Calculated properties

compound & symmetry & method & result \\
\hline
Tm3Sb & P42/n & r2SCAN+rVV10 & interband contribution to ε$_{2}$ at 3 eV 9.5; interband contribution to ε$_{2}$ at 5 eV 7.4 \\
MgPd2Au2 & C2/m & DFT (r2SCAN) & interband contribution to ε$_{2}$ at 0.5 eV 83; interband contribution to ε$_{2}$ at 0.75 eV 39; interband contribution to ε$_{2}$ at 1 eV 24; interband contribution to ε$_{2}$ at 1.25 eV 18; interband contribution to ε$_{2}$ at 1.5 eV 16; interband contribution to ε$_{2}$ at 2 eV 15 \\
FeSb$_{2}$ & I4/mcm & DFT (r2SCAN) & interband contribution to ε$_{2}$ at 0.5 eV 72; interband contribution to ε$_{2}$ at 0.75 eV 71; interband contribution to ε$_{2}$ at 1 eV 49; interband contribution to ε$_{2}$ at 1.25 eV 38; interband contribution to ε$_{2}$ at 1.5 eV 33; interband contribution to ε$_{2}$ at 2 eV 34 \\
Sn$_{4}$InSr & F-43m & DFT (r2SCAN) & interband contribution to ε$_{2}$ at 3 eV 10; interband contribution to ε$_{2}$ at 5 eV 2.6 \\
Au$_{2}$PdCa$_{4}$ & R-3m & DFT (r2SCAN) & interband contribution to ε$_{2}$ at 0.5 eV 65; interband contribution to ε$_{2}$ at 0.75 eV 74; interband contribution to ε$_{2}$ at 1 eV 43; interband contribution to ε$_{2}$ at 1.25 eV 21; interband contribution to ε$_{2}$ at 1.5 eV 11; interband contribution to ε$_{2}$ at 2 eV 8.6 \\
SrGa6 & P4/mmm & DFT (r2SCAN) & interband contribution to ε$_{2}$ at 3 eV 23; interband contribution to ε$_{2}$ at 5 eV 5.3 \\
Ga$_{2}$Pd$_{2}$ScBa & P-3m1 & DFT (r2SCAN) & interband contribution to ε$_{2}$ at 0.5 eV 67; interband contribution to ε$_{2}$ at 0.75 eV 35; interband contribution to ε$_{2}$ at 1 eV 18; interband contribution to ε$_{2}$ at 1.25 eV 19; interband contribution to ε$_{2}$ at 1.5 eV 15; interband contribution to ε$_{2}$ at 2 eV 12 \\
RhTi$_{2}$C & R-3m & DFT (r2SCAN) & interband contribution to ε$_{2}$ at 0.5 eV 55; interband contribution to ε$_{2}$ at 0.75 eV 48; interband contribution to ε$_{2}$ at 1 eV 39; interband contribution to ε$_{2}$ at 1.25 eV 25; interband contribution to ε$_{2}$ at 1.5 eV 17; interband contribution to ε$_{2}$ at 2 eV 20 \\
ordered Ga$_{0.2}$Al$_{0.8}$ & R-3m & DFT (r2SCAN) & interband contribution to ε$_{2}$ at 0.5 eV 228; interband contribution to ε$_{2}$ at 0.75 eV 80; interband contribution to ε$_{2}$ at 1 eV 35; interband contribution to ε$_{2}$ at 1.25 eV 22; interband contribution to ε$_{2}$ at 1.5 eV 34; interband contribution to ε$_{2}$ at 2 eV 26 \\
Al$_{3}$Cu$_{2}$IrY$_{3}$ & P-62m & DFT (r2SCAN) & interband contribution to ε$_{2}$ at 0.5 eV 70; interband contribution to ε$_{2}$ at 0.75 eV 46; interband contribution to ε$_{2}$ at 1 eV 31; interband contribution to ε$_{2}$ at 1.25 eV 17; interband contribution to ε$_{2}$ at 1.5 eV 11; interband contribution to ε$_{2}$ at 2 eV 14 \\
Pd$_{8}$Sc$_{2}$As & P4/mmm & DFT (r2SCAN) & interband contribution to ε$_{2}$ at 0.5 eV 24; interband contribution to ε$_{2}$ at 0.75 eV 15; interband contribution to ε$_{2}$ at 1 eV 16; interband contribution to ε$_{2}$ at 1.25 eV 33; interband contribution to ε$_{2}$ at 1.5 eV 31; interband contribution to ε$_{2}$ at 2 eV 33 \\
Sn$_{3}$MoNb$_{12}$ & Pmmm & DFT (r2SCAN) & interband contribution to ε$_{2}$ at 0.5 eV 127; interband contribution to ε$_{2}$ at 0.75 eV 78; interband contribution to ε$_{2}$ at 1 eV 58; interband contribution to ε$_{2}$ at 1.25 eV 49; interband contribution to ε$_{2}$ at 1.5 eV 40; interband contribution to ε$_{2}$ at 2 eV 27 \\
Ir$_{2}$NbHfCa & I-4m2 & DFT (r2SCAN) & interband contribution to ε$_{2}$ at 3 eV 11; interband contribution to ε$_{2}$ at 5 eV 12 \\
SnCuPtNi & Pmmm & DFT (r2SCAN) & interband contribution to ε$_{2}$ at 0.5 eV 31; interband contribution to ε$_{2}$ at 0.75 eV 20; interband contribution to ε$_{2}$ at 1 eV 18; interband contribution to ε$_{2}$ at 1.25 eV 22; interband contribution to ε$_{2}$ at 1.5 eV 22; interband contribution to ε$_{2}$ at 2 eV 21 \\
Ga$_{7}$Au$_{4}$Y$_{3}$ & C2/m & DFT (r2SCAN) & interband contribution to ε$_{2}$ at 0.5 eV 75; interband contribution to ε$_{2}$ at 0.75 eV 60; interband contribution to ε$_{2}$ at 1 eV 51; interband contribution to ε$_{2}$ at 1.25 eV 47; interband contribution to ε$_{2}$ at 1.5 eV 35; interband contribution to ε$_{2}$ at 2 eV 22 \\
ZrTiCS & P-6m2 & DFT (r2SCAN) & interband contribution to ε$_{2}$ at 0.5 eV 52; interband contribution to ε$_{2}$ at 0.75 eV 47; interband contribution to ε$_{2}$ at 1 eV 36; interband contribution to ε$_{2}$ at 1.25 eV 27; interband contribution to ε$_{2}$ at 1.5 eV 17; interband contribution to ε$_{2}$ at 2 eV 12 \\
Pd6CuSb & P4/mmm & DFT (r2SCAN) & interband contribution to ε$_{2}$ at 0.5 eV 111; interband contribution to ε$_{2}$ at 0.75 eV 62; interband contribution to ε$_{2}$ at 1 eV 40; interband contribution to ε$_{2}$ at 1.25 eV 30; interband contribution to ε$_{2}$ at 1.5 eV 28; interband contribution to ε$_{2}$ at 2 eV 23 \\
BaPd5As3 & Cmcm & DFT (r2SCAN) & interband contribution to ε$_{2}$ at 3 eV 8.3; interband contribution to ε$_{2}$ at 5 eV 6.2 \\
RhMn$_{2}$V & P4/mmm & DFT (r2SCAN) & interband contribution to ε$_{2}$ at 0.5 eV 17; interband contribution to ε$_{2}$ at 0.75 eV 31; interband contribution to ε$_{2}$ at 1 eV 26; interband contribution to ε$_{2}$ at 1.25 eV 21; interband contribution to ε$_{2}$ at 1.5 eV 18; interband contribution to ε$_{2}$ at 2 eV 18 \\
NbW6Mo & Cmmm & DFT (r2SCAN) & interband contribution to ε$_{2}$ at 0.5 eV 22; interband contribution to ε$_{2}$ at 0.75 eV 22; interband contribution to ε$_{2}$ at 1 eV 25; interband contribution to ε$_{2}$ at 1.25 eV 31; interband contribution to ε$_{2}$ at 1.5 eV 31; interband contribution to ε$_{2}$ at 2 eV 25 \\
In$_{5}$NiSc$_{3}$ & P-62m & DFT (r2SCAN) & interband contribution to ε$_{2}$ at 3 eV 19; interband contribution to ε$_{2}$ at 5 eV 9.8 \\
Mg3PdGa3 & C2/m & DFT (r2SCAN) & interband contribution to ε$_{2}$ at 0.5 eV 93; interband contribution to ε$_{2}$ at 0.75 eV 66; interband contribution to ε$_{2}$ at 1 eV 45; interband contribution to ε$_{2}$ at 1.25 eV 38; interband contribution to ε$_{2}$ at 1.5 eV 30; interband contribution to ε$_{2}$ at 2 eV 25 \\
Al$_{3}$Cu$_{7}$Y$_{2}$ & P2/m & DFT (r2SCAN) & interband contribution to ε$_{2}$ at 3 eV 10; interband contribution to ε$_{2}$ at 5 eV 8.0 \\
RhNbTa$_{4}$ & Cmmm & DFT (r2SCAN) & interband contribution to ε$_{2}$ at 0.5 eV 75; interband contribution to ε$_{2}$ at 0.75 eV 49; interband contribution to ε$_{2}$ at 1 eV 54; interband contribution to ε$_{2}$ at 1.25 eV 48; interband contribution to ε$_{2}$ at 1.5 eV 43; interband contribution to ε$_{2}$ at 2 eV 33 \\
Ca3Cu8Ga & R3m & DFT (r2SCAN) & interband contribution to ε$_{2}$ at 3 eV 9.6; interband contribution to ε$_{2}$ at 5 eV 5.5 \\
SnPdRhSrSb & P4/nmm & DFT (r2SCAN) & interband contribution to ε$_{2}$ at 0.5 eV 44; interband contribution to ε$_{2}$ at 0.75 eV 30; interband contribution to ε$_{2}$ at 1 eV 21; interband contribution to ε$_{2}$ at 1.25 eV 16; interband contribution to ε$_{2}$ at 1.5 eV 14; interband contribution to ε$_{2}$ at 2 eV 8.5 \\
ZnCo$_{5}$ & P-62m & DFT (r2SCAN) & interband contribution to ε$_{2}$ at 3 eV 15; interband contribution to ε$_{2}$ at 5 eV 4.6 \\
Rh$_{4}$LaAs$_{3}$ & P4/mmm & DFT (r2SCAN) & interband contribution to ε$_{2}$ at 0.5 eV 60; interband contribution to ε$_{2}$ at 0.75 eV 41; interband contribution to ε$_{2}$ at 1 eV 36; interband contribution to ε$_{2}$ at 1.25 eV 33; interband contribution to ε$_{2}$ at 1.5 eV 30; interband contribution to ε$_{2}$ at 2 eV 16 \\
Ag$_{2}$Pd$_{9}$Y & P4/mmm & DFT (r2SCAN) & interband contribution to ε$_{2}$ at 0.5 eV 102; interband contribution to ε$_{2}$ at 0.75 eV 63; interband contribution to ε$_{2}$ at 1 eV 34; interband contribution to ε$_{2}$ at 1.25 eV 28; interband contribution to ε$_{2}$ at 1.5 eV 26; interband contribution to ε$_{2}$ at 2 eV 16 \\
Pt$_{3}$Mn$_{2}$Sr & P6/mmm & DFT (r2SCAN) & interband contribution to ε$_{2}$ at 0.5 eV 62; interband contribution to ε$_{2}$ at 0.75 eV 48; interband contribution to ε$_{2}$ at 1 eV 47; interband contribution to ε$_{2}$ at 1.25 eV 21; interband contribution to ε$_{2}$ at 1.5 eV 16; interband contribution to ε$_{2}$ at 2 eV 21 \\
GaPdLa$_{4}$ & C2/c & DFT (r2SCAN) & interband contribution to ε$_{2}$ at 3 eV 9.0; interband contribution to ε$_{2}$ at 5 eV 6.1 \\
Au$_{4}$Ba$_{3}$Sb$_{4}$ & C2/m & r2SCAN+rVV10 & interband contribution to ε$_{2}$ at 3 eV 11; interband contribution to ε$_{2}$ at 5 eV 7.3 \\